We ran DFT-HSE06 on interstitial hydrogen near the interface between amorphous HfO2 and the underlying amorphous Al2O3 (site in a-HfO2 at 5.8 Å from interface no. 1, bound to 1 O in the +1 state and to 3 Hf in the -1 state) (remark: one site in one model) and found that its net spin moment, q = +1 is 0.00 μB, its minimum bond length at the H atom (H–O bond), charge state +1 is 0.999 Å and its IAO atomic charge of H for the defect in charge state +1 is 0.36 e.

When In-for-As substitution near the interface of HfO2 with In-terminated InAs(001) (1.1 Å into the InAs from interface 2, the lower cation-terminated (001) face of InAs against HfO2, at a site bonded to 4 In) is calculated with DFT-HSE06 (remark: one site in one model; its depth differs with its charge), the net spin moment, q = +1 is 1 μB, the shortest bond length of the In atom, to In, charge state +1 is 2.778 Å, the IAO atomic charge of In for the defect in charge state +1 is -0.02 e and the max. Hirshfeld spin per atom (In, q = +1) is 0.26 μB.

When one H2 molecule on free-standing graphene with a four-atom hole (one C and its three neighbours) (at the transition state for permeation) is calculated with RPBE-D3(0) on r2SCAN+rVV10 geometries (remark: the spin state depends on the k-mesh), the total spin magnetic moment is 0.57 μB.

We ran DFT-HSE06 on a regular Si-Si bond with added NH near the interface of Si4O5N2 on Si(001) (0.1 Å into the amorphous Si4O5N2 from interface 2) (remark: one site in one model; the passivant doesn't stay bonded at the defect; the defect moves or rebonds away from this site) and found that its net spin moment, q = 0 is 0.00 μB.

When substitutional B on a threefold-coordinated C site with three Si neighbors near the 4H-SiC/SiO2 interface (polar faces) (in the 4H-SiC, 1.0 Å away from interface 2 with SiO2, C face (000-1)) is calculated with DFT-HSE06 (remark: one site in one model), the net spin moment, q = +1 is 1 μB, the minimum bond length at the B atom (B–Si bond), charge state +1 is 1.927 Å, the IAO atomic charge of B for the defect in charge state +1 is -0.45 e and the max. Hirshfeld spin per atom (B, q = +1) is 0.17 μB.

When one C atom on free-standing monolayer h-BN with a six-atom hole (one ring) (where it lands) is calculated with RPBE-D3(0) on r2SCAN+rVV10 geometries, the total spin magnetic moment is 2 μB.

When a near-interface V_Ge at SiO2/relaxed Si0.25Ge0.75(001) (Si0.25Ge0.75 side of interface 2, d = 3.3 Å, NN = 3 Ge + 1 Si) is calculated with DFT-HSE06 (remark: one site in one model), the net spin moment, q = 0 is 0.00 μB and the shortest Ge···Ge separation across the vacancy, charge state 0 is 2.80 Å.

We ran DFT-HSE06 on Ga-site Mg with added H close to the a-SiO2/a-InGaZnO4 interface (a-InGaZnO4 side of interface 1, d = 2.7 Å) (remark: one site in one model) and found that its net spin moment, q = +1 is 1 μB and its max. Hirshfeld spin per atom (O, q = +1) is 0.59 μB.

When N on O's site with added H near the interface of amorphous HfO2 on amorphous InGaZn4O7 (2.7 Å into the amorphous InGaZn4O7 from interface 1) is calculated with DFT-HSE06 (remark: one site in one model; the passivant doesn't stay bonded at the defect; its depth differs with its charge), the net spin moment, q = +5 is 1 μB and the max. Hirshfeld spin per atom (N, q = +5) is 0.53 μB.

When a near-interface Ge vacancy in SiO2/Si0.5Ge0.5(001) (Si0.5Ge0.5 pseudomorphic to Si) (Si0.5Ge0.5 side of interface 1, d = 6.4 Å, NN = 2 Ge + 2 Si) is calculated with DFT-HSE06 (remark: one site in one model), the net spin moment, q = -3 is 1 μB, the shortest distance between neighbouring atoms across the vacancy, Si-Ge, charge state -3 is 2.93 Å and the max. Hirshfeld spin per atom (Si, q = -3) is 0.22 μB.

When a P vacancy with added F near the interface of Al2O3 on In-terminated InP(001) (2.0 Å into the InP from interface 1, the upper cation-terminated (001) face of InP against Al2O3) is calculated with DFT-HSE06 (remark: one site in one model), the net spin moment, q = -1 is 1 μB, the minimum bond length at the F atom (F–In bond), charge state -1 is 2.114 Å, the IAO atomic charge of F for the defect in charge state -1 is -0.57 e and the max. Hirshfeld spin per atom (In, q = -1) is 0.33 μB.

We ran DFT-HSE06 on interstitial H near the interface of GeO2 on Ge(110) (1.8 Å into the amorphous GeO2 from interface 2, bonded to 1 O at charge +1, bonded to 1 O at charge -1) (remark: one site in one model; its depth differs with its charge) and found that its net spin moment, q = +1 is 0.00 μB, its minimum bond length at the H atom (H–O bond), charge state +1 is 1.022 Å and its IAO atomic charge of H for the defect in charge state +1 is 0.38 e.